Simulation summary

r2SCAN+rVV10 predicts that AlCl3 on TiN(111) with the next N layer replaced by a full layer of O (adsorbed without dissociation, 1.08/nm²) (remark: an idealized termination; a bond of the surface opens) has a shortest Cl-Ti bond length between adsorbate and surface of 2.35 Å, a shortest Al-O bond length between adsorbate and surface of 1.80 Å and a maximum adsorption-induced Al–Cl bond length change of 0.308 Å.